DFT results

[PBEsol] cesium metazirconate (Cmcm, orthorhombic), neutral Zr vacancy (VZr), 36-atom host supercell: calculated widest band gap in the vicinity of the Fermi level = 3.425 eV, calculated HOMO-LUMO gap = 0.000 eV
[rSCAN] orthorhombic beryllium silicon nitride, substitutional Pb impurity at the Si site (PbSi), 1 in every 16 substituted: calculated widest band gap in the vicinity of the Fermi level = 4.381 eV, calculated HOMO-LUMO gap = 4.381 eV
[HSE06] Na2InRhO4 (P2/m, monoclinic), substitutional Pb impurity at the Na site (PbNa) (site 1 of 2), 1 in every 8 substituted: calculated widest band gap in the vicinity of the Fermi level = 2.584 eV, calculated HOMO-LUMO gap = 0.000 eV
[DD-RSH-CAM] CsHgAlF6 (P312, trigonal), neutral native Hg interstitial (Hg_i), 27-atom host supercell: calculated widest band gap in the vicinity of the Fermi level = 6.279 eV, calculated HOMO-LUMO gap = 6.279 eV